{"compound": "CuYSrS3(010) surface", "space_group": "P2_1/m", "system": "d_slab = 7.7 Å", "method": "DFT-HSE06", "calculated Eg^dir [eV]": 2.849}
{"compound": "UGa3", "space_group": "Pm-3m", "system": "neutral U vacancy, 32-atom cell", "method": "DFT-HSE06", "N(E) within ~0.4 eV of EF [states/eV per atom]": 0.324, "degree of spin polarisation around EF [%]": -1.23, "net spin magnetic moment per cell [Bohr magnetons]": 2.262, "largest single-site spin moment (m_max) [Bohr magnetons]": 2.321}
{"compound": "SnGaAu3", "space_group": "P2_1/m", "method": "HSE12s+SOC", "calculated bandgap energy [eV]": 0.00}
{"compound": "Pt2SnTaSe8", "space_group": "Pm", "system": "neutral Ta antisite on the Pt site (TaPt) (site 1 of 2), 24-atom host supercell", "method": "HSE06+D3(BJ)", "N(E) within ~0.4 eV of EF [states/eV per atom]": 0.220}
{"compound": "Ni3Ti3GeSi2(10-10) surface", "space_group": "P-62m", "system": "d_slab = 5.3 Å", "method": "DFT-HSE06", "N(E) within ~0.2 eV of EF [states/eV per atom]": 0.478}
{"compound": "TaScC2", "space_group": "Pmmn", "method": "DFT-PBEsol", "N(E) within ~0.4 eV of EF [states/eV per atom]": 0.163, "polycrystalline shear modulus in the Voigt-Reuss-Hill approximation [GPa]": 182.1, "polycrystalline Young's modulus (Hill) [GPa]": 438.7, "Poisson's ratio (Hill)": 0.205}
{"compound": "CuNaF3", "space_group": "Pnma", "method": "r²SCAN+D4", "net spin moment [Bohr magnetons per atom]": 0.20}
{"compound": "AlInCdSe4", "space_group": "I-4", "system": "P substitutional on Se (PSe), 1 of 20 replaced", "method": "r²SCAN+D3(BJ)", "calculated largest Eg near the Fermi energy [eV]": 1.225, "calculated HOMO-LUMO gap [eV]": 1.225}
{"compound": "AlV4Se8", "space_group": "F-43m", "method": "DFT-PBEsol", "elastic tensor component C44 [GPa]": 49.78, "largest single-site spin moment (m_max) [Bohr magnetons]": 1.194, "Poisson's ratio (Hill)": 0.259, "polycrystalline longitudinal sound velocity [km s⁻¹]": 4.811, "S-wave velocity of the polycrystalline material [km s⁻¹]": 2.743, "θD from elastic constants [K]": 337.0}
{"compound": "MgSc2MnO6", "space_group": "R-3", "method": "DFT-r2SCAN", "cell volume per atom [Å³ per atom]": 10.5}
{"compound": "SnRuLa", "system": "(001) slab, approximately 10 Å thick, indexed in the ordered unit cell, with Lu on the outermost La sites", "method": "DFT-HSE06", "N(E) within ~0.2 eV of EF [states/eV per atom]": 0.438}
{"compound": "InGaTe2", "system": "Pb substituting for In in a sheet, 1 in 9", "method": "DFT-HSE06", "remark": "doubtful", "VBM depth below vacuum [eV]": 4.68}
{"compound": "ZnMoO4", "space_group": "P2/c", "system": "H substituting for O (2-fold site), 1 in 16", "method": "DFT-HSE06", "mean distance between the dopant and the closest atom [Å]": 1.682, "relative change in mean atomic volume [%]": 11.97}
{"compound": "Pt2B", "space_group": "P6_3/mmc", "system": "Ni substitutional on Pt (NiPt), 1 of 16 replaced", "method": "PBEsol+DMFT", "largest lasting magnetic moment of any d shell in the paramagnetic regime [Bohr magnetons]": 0.107, "max. instantaneous d moment [Bohr magnetons]": 1.020}
{"compound": "ScYSe2(11-20) surface", "space_group": "R3m", "system": "d_slab = 5.7 Å", "method": "DFT-r2SCAN", "work function Φ [eV]": 3.09}
{"compound": "In2MgAs2", "system": "(10-10) slab, approximately 10 Å thick, indexed in the ordered unit cell, with Ga on the outermost In sites", "method": "DFT-HSE06", "work function Φ [eV]": 5.32}